Q: What does DFT (r2SCAN) give for β-Ga₂O₃ (C2/m) with substitutional W_Ga at a concentration of 1.6×10²¹ cm⁻³ (4.17% of Ga sites) (periodic array of neutral dopants, site beside 6 O, at the undoped r2SCAN lattice, site symmetry m) (remark: not checked against measurements)?
A: The mean nearest-neighbor distance of W is 2.086 Å, the shortest nearest-neighbor distance of W is 2.047 Å, the longest nearest-neighbor distance of W is 2.127 Å, the displacement of W from the lattice site is 0.02 Å, the magnetic moment per dopant is 2.82 μB and the mean nearest-neighbor distance of the replaced atom in the undoped host is 1.998 Å.

Q: What does DFT (r2SCAN) give for W-doped In₂O₃ (Ia-3, 6.25% of In sites substituted, 1.9×10²¹ cm⁻³) (periodic array of neutral dopants, site beside 6 O, at the undoped r2SCAN lattice, site symmetry 2) (remark: not checked against measurements; another form is close in energy, and other methods may prefer it)?
A: The mean nearest-neighbor distance of W is 2.063 Å, the shortest nearest-neighbor distance of W is 2.012 Å, the longest nearest-neighbor distance of W is 2.158 Å, the displacement of W from the lattice site is 0.03 Å, the magnetic moment per dopant is 1.97 μB and the mean nearest-neighbor distance of the replaced atom in the undoped host is 2.189 Å.